Q: What does binary-encounter-Bethe (BEB) theory on G0W0 levels//ωB97X-D3(BJ) give for gaseous MgMe(OH) (name: hydroxo(methyl)magnesium) (remark: not checked against measurements)?
A: The total electron-impact ionization cross section at 10 eV is 0.0339 Å², the total electron-impact ionization cross section at 12 eV is 0.553 Å², the total electron-impact ionization cross section at 15 eV is 1.70 Å², the total electron-impact ionization cross section at 20 eV is 3.69 Å², the total electron-impact ionization cross section at 30 eV is 6.24 Å² and the total electron-impact ionization cross section at 50 eV is 8.13 Å².

Task: estimate the HSE result for Zn_Si-Bi_Si in diamond cubic elemental silicon (lowest formation energy configuration for each q).
Answer: V_rel (q = -1, EF = VBM) 16.5 Å³, charge-state -1 relaxation volume, Fermi level pinned to the conduction band edge 19.4 Å³, sensitivity of the defect formation energy to biaxial tensile strain in the (001) plane, charge state -1, electron chemical potential at the VBM -127 meV/%, dE_f/dε for uniaxial stress ∥ [110] (ε > 0 in tension, q = -1, EF = E_VBM, min. over orientations) -65 meV/% and max ∂E_form/∂ε for [110] uniaxial stress, tension positive, maximum taken over orientations, charge state q = -1, εF = VBM -54 meV/%

Q: What does RPBE ΔSCF on r2SCAN+rVV10 geometries give for an O atom (bonded to Mo) of intact adsorbed MoO2Cl2 on adsorbate-free Pt(111) (surface concentration Γ = 0.94 nm⁻²) (remark: its lab check passed, but had no case like this; partly dissociated, with a bond stretched by over 18%)?
A: The BE(O 1s) relative to the Fermi edge with single-line experimental calibration is 529.57 eV.

Task: estimate the r²SCAN result for B trapped at a vacancy of Mo in Mo3Al (Pm-3n) (B next to 11 Mo and 1 Al, one Al atom moved from its own site to a site of Mo, including the vacancy's formation, B taken from B2H6 with release of H2, removed Mo referred to the pure element) (remark: not checked against measurements).
Answer: E_sol (no ZPE) 2.73 eV and dissolution energy including zero-point vibrational energy 2.33 eV

Task: estimate the HISS result for interstitial O near the interface of amorphous Al2O3 on amorphous SiO2 (2.0 Å into the amorphous Al2O3 from interface 1, bonded to 3 Al at charge +2, bonded to 4 Al at charge -2) (remark: one site in one model; includes a wider rearrangement of the stack; the defect moves or rebonds away from this site; not converged with the cell's size; an unsure charge correction; the same calculation in HSE06 missed its lab check).
Answer: disproportionation energy U_eff for 2 D^q → D^(q+1) + D^(q−1), q = -1 -1.14 eV

Q: What does r2SCAN+rVV10 give for a C atom (in C5H5; bonded to H and 2 C, and to Cu of the surface; one of 5 alike) of reacted LaCp3 (split into C10H10La (on Cu) and C5H5 (on Cu)) on adsorbate-free Cu(111) (surface concentration Γ = 1.14 nm⁻²) (remark: other products may be lower)?
A: The carbon–hydrogen bond length is 1.09 Å, the C-C bond length (min) is 1.43 Å, the longest C–C bond is 1.44 Å, the distance from adsorbate C to the bonded surface Cu atom is 2.18 Å and the z coordinate relative to the highest non-hydrogen atom of the slab without adsorbate is 2.2 Å.

Q: What does r²SCAN give for layered hexagonal AlN co-doped with 16.7 cat% Zn and 16.7 cat% Hf, held flat (film constrained in plane to the (0001) net of the wurtzite phase, equibiaxial strain +1%, alloy modeled by one Al32Zn8Hf8N48 SQS) (remark: the same calculation in HSE06 missed its lab check)?
A: The theoretical electronic band gap (counting any defect levels) is 1.27 eV.

Task: estimate the r²SCAN result for an O atom (bonded to 1 In and 2 Ga; 3.73 Å from the defect) at an O vacancy with one H 3.7 Å away (charge -1; as H on metal; the missing O was bonded to 1 In and 2 Zn; the metals nearest to the vacant site are In at 1.7 Å, Zn at 1.8 Å, Zn at 1.9 Å, Zn at 2.5 Å and Zn at 3.2 Å) in InGaZnO4 in a low-density amorphous state at 5.24 g/cm³ (remark: not checked against measurements; a learned potential made the glass; metals trap two of the electrons, and in HSE06 such forms are almost never as stable as charge +1; without the cell's charged background, about 0.2 eV higher per unit of positive charge; with the core hole its sign may differ).
Answer: initial-state O 1s core-level binding energy shift relative to the O average in the defect-free film -0.09 eV and initial-state O 1s core-level binding energy shift relative to the same atom in the defect-free structure 0.00 eV